Crystal	System	Method	Remark	Energy of reaction per H for incorporation of H from H2 gas into the vacancy, q = 0 before and 0 after filling, EF at CBM (negative = exothermic) [eV]	Energy of reaction per H for incorporation of H from H2 gas into the vacancy, q = +2 before and 0 after filling, EF at CBM (negative = exothermic) [eV]
doubly H-occupied O vacancy in amorphous gallium zinc oxide (Ga/Zn = 1/5)	mean over sites	HSE06	a learned potential made the glass; not checked against measurements	-0.10	-0.53